Compound, Symmetry, Theory, ΔEf [eV/atom]
GaZrSi2, P-1, r2SCAN meta-GGA, -0.45
Al3FeCu4O8, P2/m, r2SCAN+U, -2.10
GaNb3N6, P-3m1, r2SCAN meta-GGA, -0.62
Ti2ZrFe2Ba3Ge2N6, P4/nmm, DFT (PBEsol), -1.08
ZrSr3O5, C2, r2SCAN meta-GGA, -3.27
CuTaLaSi, Cmcm, r2SCAN meta-GGA, -0.48
Pd3NdH4, Fm-3m, r2SCAN+rVV10, -0.41
RuFe, R-3m, r2SCAN meta-GGA, 0.15
Co4CrTi3Si4, Pm, DFT (PBEsol), -0.78
Cr3Pt2Te4, P3m1, r2SCAN meta-GGA, -0.29
Hg2OS, P2_1/c, r2SCAN+rVV10, -0.56
NiYBaO4, Pmmm, r2SCAN+U, -2.63